First-principles data

- CuHg(SeO3)2 in P21/c: B3LYP (remark: it relaxed far from the starting structure) ΔEf -0.69 eV/atom